Within r²SCAN, Ti4GeN3 (P63/mmc) is found to have a ΔE_f of -1.62 eV per atom.
Sc₃YS₆ (No. 11) was studied in r2SCAN+rVV10, where its ΔE_f equals -2.26 eV per atom.
Y2Zr2N3 (R-3m) was studied in r²SCAN, where its ΔE_f equals -1.62 eV per atom.
ordered Cd₀.₈Zn₀.₂O (No. 166) was studied in HSE, where its ΔE_f equals -1.08 eV per atom.